{"formula": "Tl2Ag2HfSe4 (thallium silver hafnium selenide)", "sg": "C2/m", "xc": "r²SCAN+rVV10 shifted to the HSE06 gap", "n_∞": 3.20, "optical permittivity ε_opt": 10.3, "n at 589 nm": 3.89, "long-wavelength Δn": 0.244, "birefringence value (Δn) at λ = 589 nm": 0.789, "direct absorption onset at α = 1 μm⁻¹ [eV]": 1.27}
{"formula": "CrGeRuO6", "sg": "P42nm", "xc": "r²SCAN+U shifted to the HSE06 gap", "n_∞": 2.81, "optical permittivity ε_opt": 7.91, "n at 589 nm": 2.99, "long-wavelength Δn": 0.144, "birefringence value (Δn) at λ = 589 nm": 0.519, "direct absorption onset at α = 1 μm⁻¹ [eV]": 1.29}